First-principles data

Formula  Space group  Method  V/N [Å3/atom]
Mg2Mn3O8  R-3m  HSE06  11
Mg₄W₂O₉  C2/c, No. 15  r2SCAN+U  11
Lu₂NiFeO₆  P2₁/c, No. 14  r2SCAN+U  11
Co₃Ag₃Sb₄  I4̄3d, No. 220  r2SCAN+rVV10  19
Zr₂W₃B₃  P2₁/m, No. 11  r2SCAN  13
Co₇Ge  Im3̄m, No. 229  r2SCAN  11
Zn₅CN₂  P3, No. 143  r2SCAN+rVV10  12
MgZn₂O₃  Cmc2₁, No. 36  r2SCAN  12